Computed values

| Formula | Symmetry | Theory | Result |
|---|---|---|---|
| HfTi2Nb2 | P2_1/m | DFT-r2SCAN | avg. Bader charge (Hf) 0.46 e; avg. Bader charge (Ti) 0.61 e; avg. Bader charge (Nb) -0.84 e |
| SrY5 | Cm | DFT-r2SCAN | avg. Bader charge (Sr) 0.92 e; avg. Bader charge (Y) -0.18 e |
| BaCrSeO6 | C2 | DFT-r2SCAN | avg. Bader charge (Ba) 1.71 e; avg. Bader charge (Cr) 2.06 e; avg. Bader charge (Se) 2.86 e; avg. Bader charge (O) -1.10 e |
| Ba2SiS4 | Ama2 | r2SCAN+rVV10 | avg. Bader charge (Ba) 1.51 e; avg. Bader charge (Si) 2.68 e; avg. Bader charge (S) -1.42 e |